Calculated properties

amorphous phase of Si3N4, one Kr atom / PBE0-D3(BJ) on r²SCAN+rVV10 geometries (remark: not checked against measurements; a learned potential made the glass; in some cells a lower path may be missing) / overall permeation barrier along the optimal minimum-energy path (MEP) through the glass, referenced to the isolated gas species (5-cell median) 8.39 eV / median percolation barrier for diffusion through 5 glass cells, each measured from its deepest site 6.86 eV
hydroxylated wurtzite ZnO(0001) surface with a bridging OH density of 5.6 nm⁻², reaction O-H* + ZnMe2 → O-ZnMe* + CH4 (first ligand exchange), A = 1.08 nm² per surface cell / r²SCAN+rVV10 (remark: the polar slab has an unscreened field; the saddle covers only a later part of the step) / d(H–C) at the TS (bond formed) 1.40 Å / d(Zn–O) at the TS (bond formed) 1.89 Å / d(O–H) at the TS (bond cleaved) 1.25 Å / d(Zn–C) at the TS (bond cleaved) 3.70 Å / lower bound on the imaginary vibrational wavenumber of the transition state 1161 cm^-1
amorphous InGaZnO4, In atom (bonded to 6 O at 2.10 to 2.35 Å), defect-free, quenched sample 3 / DFT (r2SCAN) (remark: such values missed their lab check, which had only other elements; a learned potential made the glass) / ¹¹⁵In quadrupolar coupling constant C_Q 128 MHz / asymmetry parameter of the nuclear quadrupole interaction 0.35
gas-phase reaction AlMe2(OEt) → AlMe2 + OEt / a collision-limit estimate on PBE0-D3(BJ) (remark: not checked against measurements) / log10 of the upper limit to the high-pressure-limit rate constant (s⁻¹) at 200 °C -31.5 / log10 of the upper limit to the high-pressure-limit rate constant (s⁻¹) at 300 °C -22.6 / log10 of the upper limit to the high-pressure-limit rate constant (s⁻¹) at 400 °C -16.4
the gas-phase dissociative ionization e⁻ + MgCl(OSiMe3) → MgCl + OSiMe3⁺ (rearranged) + 2 e⁻ / ωB97M-V//ωB97X-D3(BJ) (remark: not checked against measurements) / thermodynamic threshold (T = 0 K) 10.91 eV
clean Ru(0001), reaction Ru(acac)2(CO)2 → C12H13O6Ru* + H* (by C-H scission; Ru(acac)2(CO)2 = bis(acetylacetonato)dicarbonylruthenium), A = 1.57 nm² per cell / r²SCAN+rVV10 (remark: not checked against measurements) / energy of the adsorbed products relative to the separated reactants, with surface annealing -4.40 eV
gas-phase dissociative electron attachment e⁻ + Nb(NtBu)H3 → Nb(NtBu)H2⁻ + H / CCSD(T)//ωB97X-D3(BJ) (remark: not checked against measurements; some of this molecule's thresholds have a large triples correction) / thermodynamic threshold (T = 0 K) 2.01 eV
gaseous C2F6, name: hexafluoroethane / ωB97X-D3(BJ) / Hirshfeld charge q(F) per atom -0.06 e / Hirshfeld charge q(C) per atom 0.19 e
amorphous Al2O3 with 7.2 OH per nm², C atom (bonded to 3 H and Si; C-Si 1.84 Å) of intact adsorbed SiMe2(NMe2)2, coverage 0.90 per nm² / HSE06 ΔSCF on r²SCAN+rVV10 geometries (remark: its lab check passed, but had no case like this; one small patch, and a learned potential made the glass; the surface is metastable, as it has a lower form) / C 1s binding energy (referenced to the vacuum level of the adsorbate-free surface, calibrated to one measured line) 289.70 eV
the Σ17 (334)[1-10] symmetric tilt grain boundary in rock-salt TiN / PBEsol + Landauer transport (remark: the same calculation in r2SCAN missed its lab check on pure metals' clean boundaries) / resistance-area product 0.887 fΩ m² / average reflection probability R 53.8 % / Landauer G/A 0.6066 ×10¹⁵ S/m²
the reaction Rh(s) + Zn(C2H5)2(g) → RhZn(s) + 3/2 C(s) + 5/2 CH4(g) / rev-vdW-DF2 (remark: this method missed its lab check, putting depositions too far uphill) / reaction energy (electronic) -3.01 eV / free energy of reaction, ΔG_r, at 200 °C and a partial pressure of 1 bar for each gas -3.75 eV / free energy of reaction, ΔG_r, at 300 °C and a partial pressure of 1 bar for each gas -3.89 eV / free energy of reaction, ΔG_r, at 400 °C and a partial pressure of 1 bar for each gas -4.02 eV
reaction Co(CH2CHCH2)* → Co* + CH2CHCH2* on Si-terminated CoSi2(111) precovered with 16.1 Si per nm², in-plane cell area 1.12 nm² / harmonic transition-state theory on optB88-vdW//rev-vdW-DF2 (remark: the same calculation in rev-vdW-DF2 missed its lab check on clean surfaces' barriers) / log10(k_f/s⁻¹) at 200 °C 3.3 / log10(k_f/s⁻¹) at 300 °C 4.9 / log10(k_f/s⁻¹) at 400 °C 6.1 / log10 of the reverse rate constant in s⁻¹ at 300 °C, per site at unit coverages 9.4